DFT results

We ran r2SCAN+U on ScCrO3 in Pnma and found that its ΔHf is -3.14 eV/atom. When K2NaGaAs2 in Ibam is calculated with r2SCAN, the ΔHf is -0.65 eV/atom. When the Mn6ScGe6(0001) surface in No. 191 is calculated with r2SCAN, the electron work function is 5.02 eV. We ran r2SCAN on the Fe3MnTi2(11-20) surface in No. 194 and found that its γ_surf is 2.47 J/m^2. When the InCuEr(20-21) surface in No. 189 is calculated with r2SCAN, the γ_surf is 1.32 J/m^2. We ran r2SCAN+U on CrF4 in No. 15 and found that its ΔHf is -2.61 eV/atom. Measurements on CrF4 (phase not stated) find a formation enthalpy of -286.5 kcal/mol (298 K). When Tl2HgSnS4 in I-42m is calculated with HSE06, the computed smallest valence-to-conduction band separation at the same k-point is 1.60 eV and the computed band-gap energy (incl. SOC) is 1.38 eV. We ran r2SCAN+rVV10 on CuCd2InSe4 in I-42m and found that its cell volume per atom is 26.2 A^3/atom.